Simulation summary

NiPS3 (nickel phosphorus trisulfide), isolated sheet by optB86b-vdW (remark: not the ground state) → D(E) averaged from about 0.4 eV below to about 0.4 eV above E_F 0.357 states/eV per atom, spin polarization ratio near the Fermi energy 0.22 %, largest atomic spin magnetic moment 1.195 μB
H4CdZnO4 in P2/m, isolated sheet, N = 2 layers by r2SCAN+D3(BJ) → energy of cleavage 0.62 J m-2
BaSrO2(11-20) surface in R-3m, 9.6-Å-thick slab by GGA-PBE → E_vac − E_CBM 1.35 eV
MgCd2ZnS4 in Pm, neutral Cu interstitial, 32-atom cell, from the pure elements by SevenNet-l3i5 (machine-learned potential) → ΔE_f 1.13 eV
Al2PAs in R3m by r2SCAN meta-GGA → m_h* (harmonic average over directions) 0.307 mₑ
SnGePCl in Pmn21, isolated sheet, 1 monolayer by r2SCAN+rVV10 (remark: doubtful: it includes the strain energy of another functional's geometry) → formation energy from the elements -0.27 eV per atom
orthorhombic GeS in Pnma, Al substituting for Ge, 25% Al by rev-vdW-DF2 (remark: doubtful) → change in cell volume per atom -2.933 %
CoNi2Cu(110) surface in P4mm, 7.1-Å-thick slab by DFT-LDA → magnetization M 0.73 μ_B/atom
beta-LaSc3B4O12 in R32, B-site Ge (site 1 of 2), with 12.5% germanium by GGA-PBEsol → lattice constant a 9.923 Å, cell length c 7.911 Å, average distance from the dopant site to its 3 nearest neighbors 1.763 Å, change in cell volume per atom 1.927 %
TiSiC2 in P63mc by GGA-PBE → bulk modulus 180 GPa
HgBa2CuO4 in P4/mmm, Ag substituting for Cu, 1 in 4 by DFT-LDA → lattice constant a 3.862 Å, cell length c 9.356 Å, average distance from the dopant site to its 4 nearest neighbors 2.035 Å, change in cell volume per atom 2.508 %
BiSb3Se2Te4 in Cm, neutral vacancy on the Sb sublattice (site 1 of 3), 30 atoms per supercell by PBE+D3 (remark: doubtful) → total magnetic moment per cell 0.000 μB, largest atomic spin magnetic moment 0.000 μB